Simulation summary

- fluorinated α-phase Al2O3(0001) with 15.3 F per square nanometre, reaction Al* + F* + Hacac(g) → Al(acac)* + HF(g) at a top Al atom (originally bonded to 3 O and 3 F), 1.37 nm² cell: r2SCAN+rVV10 (remark: not checked against measurements) ligand uptake energy (negative = exothermic) 1.63 eV
- step in which surface-bound cyclopentadienyl reacts with one O adatom to leave the CCHCHCHCH ring and OH bound to Ni(111): r2SCAN+rVV10//rev-vdW-DF2 (remark: not checked against measurements) ΔE of reaction with adsorbates at infinite separation 0.72 eV
- the gas-phase dissociative ionization e⁻ + SeI4 → SeI3⁺ + I + 2 e⁻: r2SCAN-D4//ωB97X-D3(BJ) (remark: not checked against measurements) thermochemical threshold E_th(0 K) 8.36 eV
- an isolated pair of neutral Fe and Pd atoms, lowest electronic state found, relative to the separate atoms: scalar-relativistic r2SCAN (remark: not checked against measurements) two-body interaction energy at 0.3 Å separation 7712.7 eV, two-body interaction energy at 0.35 Å separation 5181.2 eV, two-body interaction energy at 0.4 Å separation 3600.5 eV, two-body interaction energy at 0.45 Å separation 2577.3 eV, two-body interaction energy at 0.5 Å separation 1896.2 eV, two-body interaction energy at 0.6 Å separation 1017.1 eV